DFT results

NbWS<sub>4</sub> (Cm), 2D sheet, 3 monolayers
functional: DFT-PBEsol
DOS within ~0.2 eV of E<sub>F</sub>: 0.473 states/eV per atom

TaCu (11-20) surface (R-3m), 9.8 Å slab
functional: DFT-PBE
DOS within ~0.2 eV of E<sub>F</sub>: 0.816 states/eV per atom

TaAsCl (R3m)
functional: PBE+D3(BJ)
DOS within ~0.2 eV of E<sub>F</sub>: 0.515 states/eV per atom
average electron speed at the Fermi level: 3.770 10⁵ m/s

Ni<sub>3</sub>S<sub>2</sub> (0001) surface (R32), 14.0 Å slab
functional: r2SCAN+rVV10
DOS within ~0.2 eV of E<sub>F</sub>: 0.664 states/eV per atom

MoGeSi (I4mm), (110) surface, 11.6 Å film
functional: revPBE
DOS within ~0.2 eV of E<sub>F</sub>: 0.544 states/eV per atom

ordered Hf<sub>0.5</sub>Ti<sub>0.5</sub>GeSi (100) surface (C2), 4.3 Å slab
functional: DFT-PBEsol
DOS within ~0.2 eV of E<sub>F</sub>: 0.663 states/eV per atom

Fe<sub>3</sub>CoNi<sub>2</sub> (010) surface (C2/m), 7.2 Å slab
functional: DFT-PBEsol
DOS within ~0.2 eV of E<sub>F</sub>: 1.098 states/eV per atom
degree of spin polarisation around E<sub>F</sub>: -65.91 %
largest local magnetic moment (spin contribution): 2.976 μ_B

ordered W<sub>0.5</sub>Mo<sub>0.5</sub>Si<sub>2</sub>, (100)-oriented film, ~8 Å thick ({001} of the parent tetragonal lattice), outermost Si replaced by Ge
functional: DFT-PBEsol
DOS within ~0.2 eV of E<sub>F</sub>: 0.577 states/eV per atom

NiFe (R-3m), (11-20) surface, 6.3 Å film
functional: DFT-PBE
DOS within ~0.2 eV of E<sub>F</sub>: 1.077 states/eV per atom
degree of spin polarisation around E<sub>F</sub>: -66.79 %
largest local magnetic moment (spin contribution): 2.956 μ_B

LaCuO<sub>3</sub> (11-20) surface (R-3c), 5.5 Å slab
functional: DFT (r2SCAN)
DOS within ~0.2 eV of E<sub>F</sub>: 0.455 states/eV per atom

K2NiF4-type Sr<sub>2</sub>VO<sub>4</sub> (001) surface, 6.3 Å slab
functional: AM05
DOS within ~0.2 eV of E<sub>F</sub>: 0.385 states/eV per atom
degree of spin polarisation around E<sub>F</sub>: 82.20 %
largest local magnetic moment (spin contribution): 0.631 μ_B

Heusler ScCu2In (Fm-3m), (110) surface, 6.7 Å film
functional: DFT-PBE
DOS within ~0.2 eV of E<sub>F</sub>: 0.640 states/eV per atom

CsCl-type HfOs (110) surface, 6.8 Å slab
functional: PW91
DOS within ~0.2 eV of E<sub>F</sub>: 0.849 states/eV per atom

AgCuAl2 (Cm), (010) surface, 5.9 Å film
functional: DFT-PBE
remark: doubtful
DOS within ~0.2 eV of E<sub>F</sub>: 0.386 states/eV per atom

LaCu<sub>2</sub> (11-20) surface (P6/mmm), 8.6 Å slab
functional: DFT-PBE
DOS within ~0.2 eV of E<sub>F</sub>: 0.799 states/eV per atom

WReS<sub>4</sub> (Cm), 2D sheet, layer count 1
functional: DFT-PBEsol
DOS within ~0.2 eV of E<sub>F</sub>: 0.485 states/eV per atom

TaN (10-10) surface (P-62m), 7.5 Å slab
functional: DFT-PBE
DOS within ~0.2 eV of E<sub>F</sub>: 0.381 states/eV per atom

PtCu<sub>3</sub> (P2/m)
functional: rev-vdW-DF2
DOS within ~0.2 eV of E<sub>F</sub>: 0.343 states/eV per atom

NbSi<sub>2</sub>, (0001)-oriented film, approximately 9 Å thick
functional: DFT (LDA)
DOS within ~0.2 eV of E<sub>F</sub>: 0.772 states/eV per atom

CrFeTe2 (P-3m1)
functional: AM05
DOS within ~0.2 eV of E<sub>F</sub>: 0.500 states/eV per atom
average electron speed at the Fermi level: 3.742 10⁵ m/s
degree of spin polarisation around E<sub>F</sub>: 63.10 %
largest local magnetic moment (spin contribution): 3.041 μ_B

Ni<sub>9</sub>Al<sub>2</sub>Ge (0001) surface (P-3m1), 6.1 Å slab
functional: DFT-PBEsol
DOS within ~0.2 eV of E<sub>F</sub>: 1.121 states/eV per atom
degree of spin polarisation around E<sub>F</sub>: -30.20 %
largest local magnetic moment (spin contribution): 0.236 μ_B

NaSn2 (Fmmm), (100) surface, 4.7 Å film
functional: DFT-PBEsol
remark: doubtful
DOS within ~0.2 eV of E<sub>F</sub>: 0.487 states/eV per atom

ZrSeTe (P3m1)
functional: LDA (VWN)
DOS within ~0.2 eV of E<sub>F</sub>: 0.271 states/eV per atom
average electron speed at the Fermi level: 4.249 10⁵ m/s

TaNbN (11-20) surface (P3m1), 6.2 Å slab
functional: AM05
DOS within ~0.2 eV of E<sub>F</sub>: 0.756 states/eV per atom